Computed values

- an O vacancy with added F near the interface of monoclinic HfO2(001) on amorphous SiO2, 6.2 Å into the amorphous SiO2 from interface 1: r2SCAN (remark: one site in one model; the same calculation in HSE06 missed its lab check) trap level Et(+1/-1) above EV of monoclinic HfO2 3.72 eV